Relaxed structures from a DFT study of Cd on Ga's site at the Sb core of the 90° Shockley partial in GaSb (F-43m)

They can include metastable forms and reference structures, such as a clean host or a free molecule. Learned potentials proposed many of the starting structures, and made any amorphous part.

The defect in the dipole's cell (CdGa287Sb288), relaxed in r2SCAN:
576
Lattice="21.2393 -21.3152 0.0118 23.7565 21.3152 -0.032 0 0 17.3492" pbc="T T T"
Sb 22.116 -18.204 0.013
Ga 24.593 -17.306 0.012
Sb 16.967 -14.638 0.01
Sb 24.485 -14.649 0.008
Ga 19.476 -13.752 0.013
Ga 26.953 -13.716 0.002
Sb 11.89 -11.075 0.021
Sb 19.437 -11.091 0.009
Sb 26.919 -11.075 0
Ga 21.945 -10.213 0.006
Sb 21.973 -7.556 0.006
Sb 29.427 -7.561 -0.005
Ga 24.478 -6.672 0.002
Ga 31.916 -6.687 0.016
Ga 9.306 -6.617 0.017
Ga 16.985 -6.642 0
Sb 9.214 -3.951 0.018
Sb 24.586 -4.021 0.002
Sb 31.947 -4.039 0.012
Ga 4.148 -3.099 0.018
Ga 19.655 -3.109 0
Ga 27.079 -3.111 -0.006
Sb 20.007 -0.461 0.001
Ga 1.226 0.453 0.033
Sb 22.866 3.099 -0.003
Sb 38.34 3.063 0.006
Sb 15.522 3.228 0
Ga 18.001 4.049 0.001
Ga 25.396 4.002 -0.003
Ga 40.835 4.017 -0.01
Sb 33.121 6.646 0.025
Sb 18.073 6.683 0.005
Sb 25.509 6.664 -0.001
Ga 20.558 7.56 -0.003
Ga 28.029 7.555 0.003
Ga 35.64 7.551 -0.005
Sb 13.126 10.177 -0.017
Sb 20.579 10.208 0.002
Sb 28.064 10.221 -0.001
Ga 15.611 11.041 0.025
Ga 23.066 11.107 -0.007
Ga 30.583 11.103 0.012
Sb 23.025 13.765 -0.01
Sb 30.557 13.774 -0.005
Ga 18.053 14.571 -0.016
Ga 25.516 14.661 -0.012
Sb 25.408 17.319 -0.019
Ga 20.399 18.182 -0.017
Sb 3.769 -0.443 0.098
Ga 8.597 0.433 0.079
Ga 33.076 3.965 0.073
Sb 15.583 13.677 0.067
Ga 34.449 -3.259 0.184
Ga 14.948 0.669 0.337
Sb 34.965 -0.679 0.691
Ga 12.658 0.66 1.338
Sb 37.612 -0.66 1.911
Sb 13.228 -3.858 2.004
Sb 11.878 3.151 2.025
Sb 30.626 -11.1 2.144
Ga 13.174 -6.546 2.095
Ga 15.857 -3.047 2.142
Ga 26.256 0.44 2.081
Ga 42.51 0.473 2.14
Sb 26.659 3.094 2.147
Ga 7.031 4.056 2.121
Ga 14.292 4.14 2.133
Ga 9.418 7.588 2.098
Sb 21.652 17.289 2.149
Ga 24.12 18.197 2.147
Sb 18.382 -18.191 2.178
Ga 20.872 -17.292 2.182
Sb 20.747 -14.639 2.177
Sb 28.188 -14.62 2.153
Ga 15.651 -13.795 2.18
Ga 23.241 -13.754 2.174
Sb 15.649 -11.105 2.171
Sb 23.199 -11.099 2.17
Ga 33.127 -10.288 2.158
Ga 10.624 -10.155 2.195
Ga 18.172 -10.208 2.181
Ga 25.689 -10.202 2.172
Sb 33.111 -7.663 2.162
Sb 25.716 -7.551 2.169
Sb 10.635 -7.458 2.182
Sb 18.209 -7.535 2.187
Ga 20.736 -6.66 2.178
Ga 28.21 -6.665 2.162
Sb 5.455 -3.963 2.195
Sb 20.861 -3.996 2.186
Sb 28.305 -4.013 2.156
Ga 37.996 -3.273 2.164
Ga 30.808 -3.152 2.215
Ga 23.387 -3.096 2.169
Ga 7.965 -3.02 2.23
Sb 31.114 -0.522 2.163
Sb 16.409 -0.432 2.243
Sb 23.707 -0.445 2.165
Ga 18.902 0.443 2.202
Ga 5.08 0.46 2.249
Sb 4.593 3.104 2.17
Sb 19.156 3.098 2.172
Ga 36.915 3.856 2.168
Ga 21.654 3.994 2.167
Ga 29.228 4.004 2.15
Sb 36.882 6.571 2.155
Sb 21.771 6.652 2.166
Sb 29.291 6.673 2.179
Sb 14.355 6.75 2.169
Ga 31.841 7.517 2.206
Ga 16.852 7.554 2.174
Ga 24.271 7.558 2.165
Sb 16.858 10.187 2.188
Sb 24.309 10.22 2.165
Sb 31.87 10.212 2.181
Ga 19.334 11.083 2.17
Ga 26.811 11.122 2.165
Sb 19.292 13.731 2.168
Sb 26.787 13.786 2.161
Ga 21.766 14.635 2.16
Ga 29.297 14.686 2.167
Sb 23.773 20.856 2.158
Ga 35.585 -6.814 2.274
Sb 34.277 3.002 2.285
Sb 35.551 -4.184 2.371
Sb 7.67 -0.356 2.414
Ga 33.533 0.427 2.634
Sb 12.668 -0.378 3.871
Ga 12.076 -2.974 4.226
Sb 41.223 -0.464 4.242
Ga 29.89 0.421 4.249
Ga 38.645 0.45 4.192
Ga 10.675 4.103 4.223
Sb 22.124 -18.2 4.349
Sb 16.967 -14.65 4.343
Sb 24.478 -14.654 4.343
Ga 19.477 -13.76 4.344
Ga 26.957 -13.768 4.337
Sb 19.445 -11.099 4.342
Sb 26.905 -11.122 4.336
Ga 29.388 -10.255 4.32
Ga 14.391 -10.159 4.33
Ga 21.953 -10.215 4.339
Sb 21.989 -7.556 4.339
Sb 29.38 -7.624 4.329
Sb 14.409 -7.464 4.303
Ga 31.886 -6.868 4.343
Ga 24.491 -6.656 4.335
Sb 31.883 -4.259 4.342
Sb 24.611 -4 4.331
Ga 27.118 -3.104 4.321
Sb 27.385 -0.451 4.297
Ga 1.246 0.462 4.328
Sb 15.442 3.096 4.277
Sb 22.878 3.101 4.333
Sb 30.432 3.054 4.349
Sb 38.313 3.095 4.316
Sb 8.204 3.227 4.323
Ga 17.93 3.978 4.333
Ga 25.411 3.998 4.312
Ga 40.835 4.004 4.306
Sb 18.042 6.632 4.34
Sb 10.656 6.732 4.252
Sb 25.522 6.668 4.328
Ga 20.532 7.526 4.332
Ga 35.624 7.507 4.334
Ga 13.131 7.594 4.335
Ga 28.037 7.585 4.334
Sb 13.12 10.216 4.338
Sb 20.565 10.181 4.332
Sb 28.086 10.254 4.334
Ga 23.051 11.09 4.334
Ga 30.612 11.153 4.339
Sb 23.014 13.749 4.329
Sb 30.621 13.841 4.33
Ga 18.054 14.593 4.345
Ga 25.503 14.646 4.326
Sb 25.385 17.303 4.318
Ga 20.406 18.2 4.311
Ga 24.601 -17.302 4.351
Sb 11.88 -11.106 4.355
Ga 16.955 -6.609 4.353
Ga 9.388 -6.495 4.359
Sb 39.214 -4.073 4.357
Sb 17.044 -3.937 4.364
Sb 9.412 -3.784 4.36
Ga 4.116 -3.114 4.351
Ga 19.617 -3.088 4.35
Sb 3.755 -0.454 4.352
Sb 19.977 -0.441 4.428
Ga 15.153 0.426 4.392
Ga 22.524 0.451 4.365
Sb 33.09 6.591 4.404
Ga 15.622 11.026 4.364
Sb 15.603 13.653 4.402
Ga 34.284 -3.294 4.544
Ga 33.049 3.89 4.462
Ga 8.786 0.66 4.686
Sb 33.815 -0.7 5.088
Ga 11.069 0.647 5.692
Sb 31.161 -0.672 6.278
Sb 37.671 -0.505 6.43
Ga 42.487 0.457 6.417
Sb 11.823 3.136 6.372
Ga 9.428 7.572 6.442
Sb 18.356 -18.203 6.512
Ga 20.853 -17.306 6.517
Sb 20.736 -14.649 6.517
Sb 28.186 -14.613 6.521
Ga 23.232 -13.766 6.515
Ga 15.699 -13.743 6.51
Sb 15.672 -11.072 6.494
Sb 23.188 -11.109 6.512
Sb 30.631 -11.108 6.486
Ga 33.123 -10.266 6.524
Ga 10.622 -10.167 6.523
Ga 18.193 -10.197 6.508
Ga 25.679 -10.218 6.502
Sb 25.698 -7.568 6.506
Sb 33.116 -7.644 6.535
Sb 10.633 -7.47 6.523
Sb 18.229 -7.534 6.503
Ga 20.754 -6.657 6.506
Ga 28.193 -6.708 6.5
Ga 13.168 -6.554 6.493
Sb 28.255 -4.065 6.501
Sb 5.428 -3.997 6.51
Sb 20.88 -3.999 6.502
Sb 13.215 -3.861 6.481
Ga 30.748 -3.274 6.481
Ga 37.963 -3.171 6.507
Ga 23.408 -3.1 6.502
Ga 7.925 -3.046 6.507
Sb 23.752 -0.452 6.515
Ga 26.265 0.472 6.489
Sb 4.592 3.118 6.51
Sb 19.131 3.088 6.507
Sb 26.623 3.118 6.501
Ga 14.309 3.998 6.462
Ga 21.644 3.983 6.496
Ga 29.176 4.003 6.487
Ga 37.034 3.985 6.525
Ga 7.042 4.068 6.52
Sb 14.334 6.646 6.482
Sb 21.762 6.646 6.503
Sb 29.281 6.672 6.504
Sb 36.947 6.655 6.501
Ga 16.822 7.517 6.508
Ga 24.267 7.542 6.496
Ga 31.817 7.545 6.538
Sb 16.847 10.158 6.528
Sb 24.304 10.206 6.5
Sb 31.859 10.228 6.515
Ga 19.33 11.053 6.501
Ga 26.806 11.106 6.502
Sb 19.301 13.7 6.497
Sb 26.774 13.768 6.496
Ga 21.764 14.642 6.494
Ga 29.281 14.658 6.492
Sb 21.656 17.302 6.484
Ga 24.126 18.21 6.485
Sb 23.796 20.872 6.463
Ga 35.6 -6.812 6.578
Sb 35.571 -4.183 6.643
Ga 15.809 -3.008 6.555
Sb 7.333 -0.431 6.613
Ga 18.67 0.447 6.586
Ga 4.854 0.456 6.557
Sb 34.518 3.055 6.634
Sb 16.068 -0.349 6.739
Ga 35.245 0.482 6.955
Sb 11.064 -0.413 8.203
Ga 30.145 0.449 8.535
Sb 14.444 -7.515 8.639
Sb 39.212 -4.105 8.649
Ga 11.713 -3.006 8.552
Sb 27.554 -0.453 8.597
Sb 41.387 -0.468 8.626
Ga 38.903 0.432 8.555
Sb 30.47 3.094 8.636
Ga 10.689 4.083 8.558
Sb 10.648 6.71 8.609
Ga 13.137 7.541 8.649
Sb 22.116 -18.204 8.687
Ga 24.593 -17.307 8.686
Sb 16.97 -14.637 8.685
Sb 24.485 -14.65 8.683
Ga 19.479 -13.749 8.688
Ga 26.953 -13.718 8.677
Sb 11.88 -11.096 8.695
Sb 19.442 -11.086 8.684
Sb 26.919 -11.076 8.674
Ga 14.403 -10.193 8.668
Ga 21.952 -10.204 8.681
Ga 29.413 -10.211 8.655
Sb 29.428 -7.566 8.67
Sb 21.985 -7.544 8.682
Ga 24.494 -6.653 8.677
Ga 31.922 -6.711 8.691
Ga 9.304 -6.619 8.692
Ga 16.982 -6.646 8.675
Sb 31.968 -4.062 8.69
Sb 9.212 -3.953 8.693
Sb 17.105 -3.985 8.669
Sb 24.614 -3.992 8.678
Ga 4.147 -3.098 8.692
Ga 19.656 -3.109 8.676
Ga 27.128 -3.095 8.67
Sb 20.012 -0.461 8.676
Ga 1.225 0.453 8.707
Ga 22.529 0.452 8.661
Sb 8.267 3.109 8.659
Sb 22.861 3.101 8.672
Sb 38.346 3.06 8.679
Sb 15.522 3.229 8.674
Ga 33.071 3.91 8.74
Ga 25.388 4.006 8.671
Ga 40.841 4.017 8.665
Ga 18.001 4.051 8.675
Sb 33.095 6.606 8.696
Sb 18.071 6.684 8.68
Sb 25.505 6.666 8.673
Ga 28.027 7.547 8.677
Ga 35.624 7.522 8.668
Ga 20.555 7.561 8.671
Sb 13.131 10.166 8.657
Sb 20.577 10.209 8.676
Sb 28.063 10.214 8.674
Ga 15.615 11.032 8.696
Ga 23.064 11.107 8.667
Ga 30.581 11.099 8.687
Sb 15.591 13.667 8.735
Sb 23.024 13.765 8.664
Sb 30.555 13.771 8.67
Ga 18.059 14.568 8.657
Ga 25.513 14.666 8.662
Sb 25.406 17.323 8.655
Ga 20.405 18.181 8.656
Sb 3.768 -0.443 8.773
Ga 8.596 0.432 8.753
Ga 34.469 -3.273 8.856
Ga 14.943 0.671 9.01
Sb 34.997 -0.693 9.361
Ga 12.655 0.661 10.012
Sb 37.628 -0.665 10.597
Sb 13.226 -3.86 10.678
Sb 11.877 3.152 10.7
Sb 28.187 -14.622 10.827
Ga 23.242 -13.753 10.848
Sb 15.649 -11.106 10.846
Sb 23.2 -11.098 10.845
Sb 30.627 -11.103 10.819
Ga 33.132 -10.303 10.831
Ga 25.69 -10.201 10.846
Sb 33.121 -7.681 10.833
Sb 25.717 -7.549 10.845
Ga 28.213 -6.67 10.837
Ga 13.172 -6.55 10.769
Sb 28.307 -4.014 10.84
Ga 38.012 -3.28 10.839
Ga 23.396 -3.093 10.845
Ga 15.854 -3.048 10.815
Sb 31.106 -0.499 10.774
Sb 23.734 -0.443 10.829
Ga 26.294 0.454 10.782
Ga 42.51 0.473 10.815
Sb 4.592 3.104 10.845
Sb 19.154 3.1 10.846
Sb 26.643 3.105 10.831
Ga 36.927 3.857 10.84
Ga 21.653 3.997 10.845
Ga 29.216 3.962 10.846
Ga 7.031 4.055 10.796
Ga 14.292 4.139 10.809
Sb 29.296 6.642 10.839
Sb 36.881 6.568 10.831
Sb 14.355 6.749 10.846
Sb 21.768 6.655 10.841
Ga 9.418 7.585 10.773
Ga 24.267 7.557 10.843
Sb 24.307 10.22 10.84
Ga 19.334 11.083 10.846
Ga 26.808 11.127 10.834
Sb 19.292 13.73 10.844
Sb 26.785 13.789 10.832
Ga 21.766 14.635 10.835
Ga 29.295 14.686 10.841
Sb 21.652 17.289 10.825
Ga 24.12 18.198 10.823
Sb 23.773 20.857 10.834
Sb 18.384 -18.191 10.854
Ga 20.874 -17.291 10.857
Sb 20.749 -14.639 10.852
Ga 15.652 -13.795 10.854
Ga 10.621 -10.162 10.868
Ga 18.173 -10.207 10.855
Sb 10.634 -7.464 10.855
Sb 18.212 -7.534 10.861
Ga 35.595 -6.834 10.941
Ga 20.74 -6.657 10.852
Sb 5.454 -3.963 10.869
Sb 20.867 -3.994 10.858
Ga 30.807 -3.16 10.862
Ga 7.963 -3.02 10.904
Sb 16.404 -0.432 10.913
Ga 18.895 0.444 10.871
Ga 5.08 0.46 10.924
Ga 31.84 7.505 10.881
Ga 16.852 7.553 10.85
Sb 16.858 10.186 10.864
Sb 31.867 10.202 10.853
Sb 35.574 -4.208 11.033
Sb 34.282 3.013 10.962
Sb 7.67 -0.356 11.089
Ga 33.552 0.443 11.251
Sb 12.667 -0.379 12.544
Ga 12.076 -2.974 12.9
Sb 41.226 -0.465 12.92
Ga 29.905 0.41 12.919
Ga 38.651 0.45 12.879
Ga 10.674 4.104 12.899
Sb 10.656 6.733 12.928
Sb 22.124 -18.2 13.025
Ga 24.601 -17.302 13.026
Sb 16.967 -14.65 13.017
Sb 24.478 -14.653 13.018
Ga 19.477 -13.76 13.018
Ga 26.958 -13.767 13.011
Sb 11.88 -11.107 13.029
Sb 19.445 -11.099 13.016
Sb 26.906 -11.121 13.01
Ga 29.388 -10.253 12.994
Ga 14.39 -10.159 13.004
Ga 21.954 -10.214 13.014
Sb 21.99 -7.555 13.013
Sb 29.383 -7.622 13.005
Sb 14.409 -7.465 12.977
Ga 31.89 -6.869 12.999
Ga 24.493 -6.655 13.012
Ga 16.955 -6.609 13.026
Ga 9.388 -6.495 13.031
Sb 31.895 -4.26 12.992
Sb 39.217 -4.076 13.038
Sb 24.613 -4 13.008
Sb 17.043 -3.937 13.035
Sb 9.412 -3.784 13.033
Ga 4.115 -3.114 13.026
Ga 19.616 -3.088 13.021
Ga 27.12 -3.104 13.009
Sb 3.754 -0.454 13.027
Sb 27.397 -0.452 12.996
Ga 1.246 0.462 13.004
Ga 22.52 0.452 13.024
Sb 30.429 3.049 13.044
Sb 15.442 3.096 12.953
Sb 22.877 3.102 13.009
Sb 38.314 3.095 12.994
Sb 8.204 3.227 12.998
Ga 17.929 3.979 13.009
Ga 25.412 3.997 13.012
Ga 40.835 4.005 12.981
Sb 18.041 6.633 13.017
Sb 25.522 6.668 13.003
Ga 20.531 7.527 13.01
Ga 35.624 7.505 13.011
Ga 13.131 7.593 13.012
Ga 28.037 7.585 12.991
Sb 13.12 10.215 13.017
Sb 20.565 10.181 13.009
Sb 28.086 10.255 12.995
Ga 15.622 11.026 13.042
Ga 23.051 11.091 13.009
Ga 30.612 11.151 13.01
Sb 23.013 13.749 13.005
Sb 30.621 13.84 13.001
Ga 18.054 14.591 13.022
Ga 25.502 14.645 13.001
Sb 25.384 17.303 12.993
Ga 20.408 18.198 12.989
Sb 19.975 -0.44 13.091
Ga 15.152 0.426 13.065
Ga 33.042 3.889 13.142
Sb 33.089 6.59 13.081
Sb 15.604 13.652 13.081
Ga 34.308 -3.318 13.192
Ga 8.786 0.66 13.361
Sb 33.856 -0.72 13.67
Ga 11.07 0.647 14.367
Sb 31.268 -0.684 14.871
Sb 11.822 3.136 15.047
Ga 30.761 -3.251 15.119
Sb 37.668 -0.503 15.113
Ga 42.488 0.457 15.095
Ga 14.309 3.998 15.138
Ga 9.428 7.574 15.117
Sb 23.797 20.872 15.139
Sb 18.355 -18.203 15.188
Ga 20.852 -17.306 15.191
Sb 20.736 -14.649 15.192
Sb 28.186 -14.611 15.196
Ga 23.232 -13.766 15.189
Ga 15.697 -13.745 15.184
Sb 15.671 -11.072 15.169
Sb 23.189 -11.109 15.186
Sb 30.631 -11.104 15.161
Ga 33.119 -10.254 15.197
Ga 10.624 -10.161 15.196
Ga 18.191 -10.198 15.181
Ga 25.68 -10.216 15.176
Sb 25.702 -7.566 15.181
Sb 33.109 -7.629 15.207
Sb 10.635 -7.465 15.196
Sb 18.227 -7.535 15.176
Ga 20.75 -6.659 15.179
Ga 28.197 -6.695 15.175
Ga 13.169 -6.551 15.166
Sb 28.265 -4.054 15.184
Sb 5.429 -3.997 15.184
Sb 20.873 -4.002 15.173
Sb 13.216 -3.859 15.154
Ga 37.958 -3.169 15.184
Ga 23.399 -3.102 15.176
Ga 7.926 -3.046 15.181
Ga 15.81 -3.008 15.228
Sb 23.725 -0.453 15.174
Ga 4.855 0.457 15.232
Ga 26.233 0.456 15.185
Sb 4.593 3.118 15.185
Sb 19.131 3.087 15.182
Sb 26.641 3.107 15.186
Ga 21.645 3.981 15.174
Ga 29.189 4.045 15.184
Ga 37.023 3.982 15.199
Ga 7.043 4.069 15.195
Sb 14.334 6.648 15.16
Sb 21.765 6.644 15.177
Sb 29.276 6.703 15.163
Sb 36.946 6.655 15.178
Ga 16.821 7.519 15.186
Ga 24.269 7.543 15.173
Ga 31.82 7.554 15.216
Sb 16.846 10.161 15.208
Sb 24.305 10.206 15.174
Sb 31.862 10.235 15.187
Ga 19.329 11.053 15.178
Ga 26.809 11.102 15.172
Sb 19.3 13.7 15.175
Sb 26.776 13.765 15.167
Ga 21.764 14.642 15.171
Ga 29.282 14.657 15.166
Sb 21.655 17.302 15.163
Ga 24.126 18.209 15.162
Ga 35.596 -6.805 15.255
Sb 35.564 -4.176 15.322
Sb 7.334 -0.431 15.288
Ga 18.672 0.447 15.256
Sb 34.505 3.06 15.314
Sb 16.07 -0.349 15.411
Ga 35.226 0.478 15.6
Sb 11.067 -0.411 16.878
Ga 11.716 -3.004 17.227
Ga 38.901 0.437 17.231
Cd 30.117 0.491 17.164
Ga 10.69 4.084 17.233
Ga 14.41 -10.182 17.343
Ga 29.412 -10.205 17.329
Sb 14.448 -7.506 17.314
Sb 39.205 -4.103 17.328
Sb 17.105 -3.983 17.343
Sb 27.471 -0.507 17.278
Sb 41.384 -0.467 17.302
Ga 22.522 0.45 17.334
Sb 8.267 3.11 17.333
Sb 30.508 3.21 17.316
Sb 10.647 6.711 17.283
Ga 13.135 7.549 17.324
